Computed values

Formula  Symmetry  Method  Density [g/cm³]  Energy above competing phases [meV/atom]  Cohesive energy [eV/atom]
triclinic Ba2CrN4Sc  No. 2  r²SCAN  5.18  221  4.95